{"formula": "NaLuPd6O8", "sg": "Pm-3", "case": "neutral Pd interstitial, 32-atom cell, from the pure elements", "xc": "BEEF-vdW", "formation energy [eV]": 3.73}
{"formula": "Al4In3P2As5", "sg": "No. 8", "case": "neutral P-on-As antisite (site 4 of 5), 42-atom cell, from the pure elements", "xc": "DFT (PBEsol)", "formation energy [eV]": -0.17}